{"formula": "Cu2C2N2SeS", "sg": "No. 8", "xc": "hybrid DFT (HSE06)", "calculated electronic band gap [eV]": 3.31}